Simulation summary

According to r²SCAN+rVV10, atomic O adsorbed on 4H-SiC(000-1), with one H on each top C atom (coverage 1.02 per nm²) (remark: at best metastable, as a reacted form is lower in r2SCAN+rVV10; a bond of the surface opens) has a net Bader charge on the adsorbate of -1.41 e, a vacuum level shift on adsorption of 0.29 eV and a magnitude of the adsorbate's Hirshfeld spin moment of 0.00 μB.
According to rev-vdW-DF2, the reaction Mo((CH3)3CN)2Cl2* + Al(CH3)2* → Mo((CH3)3CN)2Cl* + Al(CH3)2Cl* on Mo(110) (remark: this method missed its lab check; a lower path, on which other bonds change too, may exist; the barrier may be far too high, as the path may not begin at the reactant's lowest pose; further bonds break past the saddle) has an activation barrier from the separately adsorbed reactants of 0.66 eV.
According to r²SCAN+rVV10, B1-phase AlN with Sc occupying 33.3% of cation sites (stress-free, one quasi-random Al32Sc16N48 cell) (remark: this method missed its lab check) has an energy relative to the wurtzite phase of 117.7 meV per formula unit.
According to LDA on r²SCAN+rVV10 geometries, a free-standing (001) film of 6 cation layers cut from tetragonal (P42/nmc) HfO2 (indexed on a 3.6 × 3.6 × 5.2 Å cell, with 2 × (O replaced by NH) on each face per 25 Å² cell) (remark: not checked against measurements; it may have no barrier to the lower form; sensitive to the arrangement of H; only metastable) has a magnitude of the difference between its faces' vacuum levels of 0.00 eV.
According to optB88-vdW//rev-vdW-DF2, the reaction Al(CH3CH(CH2)CH3)3* → Al(CH3CH(CH2)CH3)2* + CH3CH(CH2)CH3* on Al/Ni-terminated NiAl(110) precovered with 3.0 (Cp) per nm² (1.64 nm² cell) (remark: the same calculation in rev-vdW-DF2 missed its lab check on clean surfaces' barriers; it may split as it lands; the barrier may be too high, as the path starts above the reactants' lowest state; the saddle has no imaginary mode on a rigid slab) has an activation barrier from the adsorbed reactant of 1.68 eV.
According to DD-RSH-CAM, the Pt interstitial (Ptᵢ) in zinc-blende gallium arsenide (remark: a lower state may be missing; a further charge may be stable; a charge may not be stable; this method missed its lab check) has a highest stable charge of 1 e.
At the RPBE//r²SCAN+rVV10 level, the reaction 1/2 H2(g) → H(surface) on initially unpassivated InP(110) with hydrogen adsorbed to an areal density of 4.1 atoms/nm² (1.47 nm² cell) (remark: r2SCAN+rVV10 missed its lab check on metals) shows a mean reaction energy (from zero up to this coverage) of -0.06 eV and a mean reaction energy (from 2.7 per nm² up to this coverage) of -0.11 eV.
According to r²SCAN+rVV10, Cl on S's site with added H near the interface of amorphous HfO2 on monolayer MoS2 (1.3 Å into the monolayer MoS2 from interface 1) (remark: one site in one model; one charge is only metastable; the same calculation in HSE06 missed its lab check) has a transition level above valence band of monolayer MoS2 (0/-1) of 1.93 eV and a transition level above valence band of monolayer MoS2 (-1/-2) of 2.13 eV.
At the DFT (LDA) level, polar orthorhombic (Pca21) ZrO2 with Y on 12.5% of the cation sites and compensating vacancies on 3.12% of the O sites (stress-free, one quasi-random Zr28Y4O62 cell, single domain, axis 1 the long one and 3 along the polarization as counted from fluorite) (remark: not checked against measurements; a more distorted form of the stress-free polar phase is lower) shows an elastic constant C44 of 67 GPa, an elastic constant C55 of 67 GPa and an elastic constant C66 of 100 GPa.
According to r²SCAN with spin–orbit coupling, zirconium silicon telluride [P4/nmm, tetragonal] (r2SCAN structure) (remark: without dispersion, so weakly bound layers or chains may lie too far apart) has a product ρλ of resistivity and mean free path (constant mean free path, along a) of 20.8 ×10⁻¹⁶ Ω m², a product ρλ of resistivity and mean free path (constant mean free path, along c) of 187 ×10⁻¹⁶ Ω m² and a product ρλ of resistivity and mean free path (constant mean free path, from the conductivity's mean over directions) of 29.6 ×10⁻¹⁶ Ω m².
According to r²SCAN+rVV10, HfF₄/a-Al₂O₃ with 7.2 surface OH groups per nm² (coverage 0.90 per nm², intact) (remark: one small patch, and a learned potential made the glass; the surface is metastable, as it has a lower form; a bond of the surface opens) has a deformation energy of the surface of 1.29 eV, a deformation energy of the adsorbate of 2.28 eV, an interaction energy of the deformed adsorbate and surface of -6.54 eV, a nonlocal dispersion term of the adsorption energy of -0.37 eV, a zero-point energy change on adsorption of 0.04 eV and a highest harmonic wavenumber of the adsorbate of 643 cm-1.
At the r²SCAN-D4//ωB97X-D3(BJ) level, the gas-phase ion-pair formation e⁻ + MoEtCl → MoCl⁻ + C2H5⁺ + e⁻ (remark: not checked against measurements; a ground state's spin is unsure) shows a thermochemical threshold energy at 0 K of 9.49 eV.